DFT results

Li2S2O6·2H2O (space group Pnma, no. 62)
functional: r2SCAN+rVV10
elastic modulus c11: 80.3 GPa
elastic modulus c12: 12.5 GPa
elastic modulus c13: 13.0 GPa
elastic modulus c22: 53.7 GPa
elastic modulus c23: 24.5 GPa
elastic modulus c33: 62.8 GPa

FeAs2O6 (space group C2/m, no. 12)
functional: r2SCAN+U
elastic modulus c44: 44.0 GPa
elastic modulus c55: 54.9 GPa
elastic modulus c66: 93.2 GPa
elastic modulus c15: 3.5 GPa
elastic modulus c25: -4.0 GPa
elastic modulus c35: -4.0 GPa

Mg7Al3 (space group C2/m)
functional: r2SCAN
elastic modulus c44: 33.9 GPa
elastic modulus c55: 29.0 GPa
elastic modulus c66: 32.3 GPa
elastic modulus c15: -0.7 GPa
elastic modulus c25: 1.7 GPa
elastic modulus c35: 0.6 GPa

Sc4Ga3Si (space group Pmm2)
functional: r2SCAN
elastic modulus c44: 49.9 GPa
elastic modulus c55: 50.5 GPa
elastic modulus c66: 93.0 GPa

MgGa2Te2Se2 (space group C2, no. 5)
functional: r2SCAN+rVV10
elastic modulus c44: 29.7 GPa
elastic modulus c55: 15.0 GPa
elastic modulus c66: 27.7 GPa
elastic modulus c15: -1.9 GPa
elastic modulus c25: -0.5 GPa
elastic modulus c35: 1.5 GPa

C11H17N5S2 (space group P-1, no. 2)
functional: r2SCAN+rVV10
elastic modulus c45: -0.5 GPa
elastic modulus c46: 0.7 GPa
elastic modulus c56: 0.9 GPa

La4SiSbSe2 (space group P2/m, no. 10)
functional: r2SCAN+rVV10
elastic modulus c11: 108 GPa
elastic modulus c12: 34.3 GPa
elastic modulus c13: 47.1 GPa
elastic modulus c22: 113 GPa
elastic modulus c23: 49.0 GPa
elastic modulus c33: 99.4 GPa

MnNbO3 (space group P-1, no. 2)
functional: r2SCAN+U
elastic modulus c24: -17.5 GPa
elastic modulus c25: -6.5 GPa
elastic modulus c26: 3.4 GPa
elastic modulus c34: -12.0 GPa
elastic modulus c35: -14.5 GPa
elastic modulus c36: -2.0 GPa

Na4Sn3S8 (space group C2/c, no. 15)
functional: r2SCAN
elastic modulus c46: 0.8 GPa

Ru7IrO16 (space group Immm, no. 71)
functional: r2SCAN
elastic modulus c11: 519 GPa
elastic modulus c12: 41.8 GPa
elastic modulus c13: 191 GPa
elastic modulus c22: 509 GPa
elastic modulus c23: 187 GPa
elastic modulus c33: 553 GPa

LaYAg2Bi4 (space group P4mm, no. 99)
functional: r2SCAN+rVV10
elastic modulus c11: 107 GPa
elastic modulus c12: 52.4 GPa
elastic modulus c13: 50.6 GPa
elastic modulus c33: 71.2 GPa
elastic modulus c44: 28.8 GPa
elastic modulus c66: 45.9 GPa

V5Ni4P4 (space group I4/m, no. 87)
functional: r2SCAN
elastic modulus c16: -4.4 GPa